Ba7Sb3N2 (space group I4/mmm, #139), pressurized to 4.5 GPa by DFT-PBEsol → calculated E_gap 0.00 eV
W3VCrN5 (space group R3m) by DFT-PBEsol (remark: not the ground state) → total magnetic moment per atom 0.29 μ_B/atom
Hf3SSe2Te3 (space group P3m1, #156), (0001) biaxial strain, ε∥ = +1.6%, ε⊥ = 0 by hybrid DFT (HSE06) → electronic density of states near the Fermi level (within about 0.2 eV) 0.099 states/eV per atom
barium platinate (space group Cmcm, #63) by SCAN+rVV10 → volume per atom 13.5 Å³/atom